Calculated properties

Within PBEsol + Boltzmann transport with electron-phonon scattering, cubic Li3Pb (space group No. 225) (remark: the same calculation in r2SCAN missed its lab check) is found to have an electron-phonon resistivity ρ_e-ph at T = 295 K of 14.7 μΩ·cm and a phonon-limited electron mean free path at 295 K, calculated as ρλ divided by the phonon-limited resistivity of 8.58 nm. Zr2Al2O7 (amorphous) was studied in r²SCAN on r²SCAN+rVV10 cells (remark: a learned potential made the glass), where its calculated HOMO-LUMO gap, band tails counted equals 4.27 eV. Within RPBE ΔSCF on r²SCAN+rVV10 geometries, an O atom (in OH; bonded to H, and to Ta of the surface) of reacted acetic acid (split into C2H3O (on Ta) and OH (on Ta)) on bare cubic TaN(100), distorted (coverage 0.65 per nm²) (remark: not checked against measurements; the thin slab distorts; the surface is metastable, as it has a lower form; the slab is probably too thin, so it may be 0.4 eV off; other products may be lower) is found to have an O 1s BE shift (adsorbate-free surface WF added, ref. O bound to H and C in AcOH gas) of -5.51 eV. the •Ge≡Ge3 defect near the Al2O3/Ge(001) interface (0.7 Å into the Ge from interface 1, the upper (001) face of Ge against Al2O3, total charge 0, reaction: among the atoms of Ge• + HF, a step that breaks Ge-Ge and O-H and forms Ge-H and Ge-O) was studied in r²SCAN+rVV10 (remark: one path at one site in one model; a more direct path may be much lower; not checked against measurements), where its forward activation energy equals 1.70 eV. The etch step *MoI3 + *I → MoI4(g) (the Mo is an adatom, and takes I from the terrace) on Mo(110) with 3.6×10¹⁴ cm⁻² I adsorbed on the terrace (cell area 1.12 nm²) was studied in RPBE//r²SCAN+rVV10 (remark: not checked against measurements), where its surface reaction energy before product desorption equals -0.08 eV. Within PBEsol (partly with r²SCAN force constants) + T-matrix and Boltzmann transport, substitutional Pb in α-Ge (uncharged) (remark: the same calculation in r2SCAN missed its lab check; the host's gap nearly or wholly closes in this functional) is found to have a concentration of defects at which the phonon thermal conductivity at room temperature falls by 10% of 8.2e+18 cm⁻³ and a concentration of defects at which the phonon thermal conductivity at room temperature falls by 50% of 2.1e+20 cm⁻³. Within hybrid DFT (HSE06), an O vacancy (charge +1; the missing O was bonded to 2 In and 1 Ga; nearest metals Ga at 1.8 Å, In at 2.3 Å, In at 2.4 Å, Ga at 3.2 Å and In at 3.4 Å) in InGaZnO4 in a low-density amorphous state at 5.24 g/cm³ (remark: not checked against measurements; a learned potential made the glass) is found to have an energy measured from the midpoint of the two neighbouring charge states' energies (never thermodynamically stable if positive) of 0.11 eV. The complex formed by substitutional Cl on the C site and a Si-site vacancy in 4H-SiC (space group No. 186) (4H polytype, charge 0, spin 1/2, on the hexagonal site of C and the quasi-cubic site of Si, about C1 symmetry, nucleus: C with 3 Si at 1.83 to 1.84 Å, with the most spin) was studied in DD-PBE0 on HSE06 geometries, where its isotropic ¹³C hyperfine coupling constant equals 83.9 MHz, its b(¹³C) (where A∥ = a + 2b) equals 51.5 MHz and its Voronoi spin population of the atom equals 0.581 electrons. solid Ga(C8H20N3)H2 (C8H20N3 has SMILES CN(C)CC[N-]CCN(C)C) (molecular crystal, space group Pbcn, 4 formula units per primitive cell) was studied in rev-vdW-DF2, where its ⟨Ga–N⟩ equals 2.177 angstrom, its shortest H···H contact between neighboring molecules equals 2.12 angstrom, its closest approach of carbon and hydrogen atoms in different molecules equals 2.86 angstrom and its shortest C···C contact between neighboring molecules equals 3.51 angstrom. The reaction Hf-O + H2O → Hf-OH + H-O of one molecule with one Hf-O bond in non-crystalline HfO2 (for cleavage of one 1.92 Å bond chosen for its low transition- and final-state energies, with attack on Hf bound to 7 O and the leaving O bridging 2 Hf at 113°) was studied in rev-vdW-DF2 on r²SCAN+rVV10 geometries (remark: not checked against measurements; a learned potential made the glass; other bonds change too; the search is unsure in glasses with a metal), where its initial-state energy (molecule next to the bond) referenced to the free gas and the bare glass equals -1.09 eV. Within r²SCAN+rVV10 with HSE06 band edges, Cr in an interstitial position in orthorhombic GeSe (remark: a lower state may be missing; less sure for a partly filled d or f shell) is found to have a (2+/1+) defect level above the top of the valence band of 0.53 eV, a (2+/1+) defect level below the bottom of the conduction band of 0.82 eV, a (1+/0) defect level above the top of the valence band of 0.98 eV and a (1+/0) defect level below the bottom of the conduction band of 0.38 eV. BaRu2Ge2 (space group Fddd) (r2SCAN structure, axes a < b < c) was studied in LAK + Boltzmann transport with a constant relaxation time (remark: the same calculation in r2SCAN missed its lab check on Hall coefficients for a constant mean free path; the mean Hall coefficient's sign depends on the scattering that is assumed; so anisotropic that a polycrystal's value can lie far from the mean), where its ordinary Hall coefficient R_0 at 295 K in a weak field parallel to a (negative for electron-like carriers) equals 16.0 ×10⁻¹⁰ m³/C, its ordinary R_H at 295 K (H ∥ b, low-field limit, negative if electron-like) equals -5.98 ×10⁻¹⁰ m³/C, its low-field ordinary Hall coeff. (295 K, B ∥ c, n-type negative) equals -30.4 ×10⁻¹⁰ m³/C and its directional mean of the ordinary Hall coefficient for ω_cτ ≪ 1 at 295 K (R_H < 0 for electrons) equals -6.77 ×10⁻¹⁰ m³/C. A Ga atom (bonded to 4 O; 2.80 Å from the defect) at an O vacancy (charge +2; the missing O was bonded to 1 In and 2 Ga; nearest metals Ga at 2.3 Å, In at 2.3 Å, Ga at 2.8 Å, Ga at 3.2 Å and Ga at 3.2 Å) in amorphous 1:3:2 indium-gallium-zinc oxide was studied in HSE06 on r²SCAN geometries (remark: such values missed their lab check; a learned potential made the glass), where its nuclear quadrupole coupling constant C_Q of ⁷¹Ga equals -9.3 MHz. Within r²SCAN+rVV10, ZnO in the NaCl (B1) structure containing 8.33% lithium and 8.33% indium on the metal sites (σ = 0, single SQS configuration, Zn40Li4In4O48) is found to have an effective CN of Zn of 5.9, a d_mean(Zn), bond length of 2.128 angstrom, an effective CN of In of 6.0, a d_mean(In), bond length of 2.157 angstrom, an effective CN of Li of 5.7 and a d_mean(Li), bond length of 2.174 angstrom. the reactant complex of the gas-phase protolysis SnCl2 + HCOOH → Sn(HCOO)Cl + HCl (singlet) was studied in ωB97X-D3(BJ), where its molar entropy at 298 K and 1 bar referenced to the isolated reactants equals -156.4 J/(mol K) and its sum of Hirshfeld charges on the atoms of the first reactant equals -0.13 e. a Si vacancy near the interface of pseudomorphic Si0.75Ge0.25 on Si(001) (0.7 angstroms inside the Si0.75Ge0.25 from interface 1, at a site with 1 Ge and 3 Si bonds) was studied in HISS (remark: one site in one model; shallow levels aren't counted), where its most stable defect charge state with the Fermi energy at the valence-band maximum of Si0.75Ge0.25 equals 1 e and its stable charge state at the CBM of Si0.75Ge0.25 equals -2 e. Within PBE0-D3(BJ), gaseous Sn(iPr)Cl3 is found to have a permanent dipole moment of 4.09 D, an energy of the highest occupied molecular orbital of -8.40 eV, a calculated H-L gap of 6.42 eV, an E_ZPVE of 254.8 kJ/mol, a standard molar entropy S°_m(298 K) of 444 J/(mol K) and an ω of the strongest IR band (harmonic) of 378 cm^-1. An O atom (bonded to 1 In and 3 Zn; 3.02 Å from the defect) at an O vacancy holding one H (charge +1; as H on metal; the missing O was bonded to 2 In and 2 Zn; nearest metals Zn at 1.9 Å, In at 2.1 Å, In at 2.5 Å, Zn at 3.0 Å and Ga at 3.4 Å) in amorphous 1:1:2 indium-gallium-zinc oxide was studied in HSE06 on r²SCAN geometries (remark: such values missed their lab check; a learned potential made the glass; the sign means little, as η is near 1), where its electric quadrupole coupling constant C_Q of the O-17 nucleus equals -1.24 MHz. a parallel bilayer of boron phosphide on MoS2 in AbA Ab stacking (stacking order: bottom → top, anions: uppercase, in-plane lattices: strained to match) was studied in rev-vdW-DF2 (remark: not checked against measurements), where its dipole potential step (upper vacuum relative to lower vacuum) equals 155.2 mV. Within r²SCAN+rVV10, Ca and Hf co-doped wurtzite AlN (8.33% and 8.33% of cation sites, respectively) ((0001) monodomain film, in-plane biaxial strain -2%, a single quasi-random Al40Ca4Hf4N48 configuration) (remark: this method missed its lab check) is found to have an effective piezoelectric coefficient d33,f of a clamped film along the film normal of 3.74 pm/V. The reaction O-H* + MoO2Cl2 → O-MoO2Cl* + HCl at a full inhibitor layer of dichlorodimethylsilane (bound by SiMe2Cl2 + H* → SiC2H6Cl* + HCl; 2.8 per nm²), less one molecule per cell, on a-SiO2 slab with 4.1 surface OH per nm² (supercell area of 1.45 nm²) was studied in ωB97M-V//r²SCAN+rVV10 (remark: not checked against measurements; one patch of a glass that a learned potential made; the slab has a lower form), where its saddle-point energy relative to the isolated reactants equals 0.29 eV, its activation barrier from the adsorbed state equals 1.01 eV, its reaction energy with the products still adsorbed, referenced to the separated reactants equals -0.29 eV and its reaction energy including product desorption, relative to the separated reactants equals -0.10 eV. An O atom (bonded to 3 In at 2.11 to 2.14 Å) in amorphous 5:1:3 indium-gallium-zinc oxide (quenched structure 2, no defects) was studied in LAK on r²SCAN geometries (remark: such values missed their lab check; a learned potential made the glass), where its electric quadrupole coupling constant C_Q of the O-17 nucleus equals 4.24 MHz. the gas-phase reaction In(NEtMe) → InH + MeN=CHMe was studied in ωB97M(2)//PBE0-D3(BJ) (remark: not checked against measurements), where its reaction enthalpy at 298 K equals 132.2 kJ/mol. The intrinsic stacking fault (ISF) on (111) in cubic ZnS (space group No. 216) (3% compressive strain normal to the plane, including the work done against the constant normal stress, periodic repeat of 51 Å) was studied in TASK on r²SCAN geometries (remark: not checked against measurements; a shift away from the gap comes only from the repetition), where its calculated narrowing of the energy gap E_g equals -0.021 eV, its ΔE_v relative to the perfect crystal equals -0.007 eV and its ΔE_c relative to the perfect crystal (positive = higher in energy) equals 0.014 eV.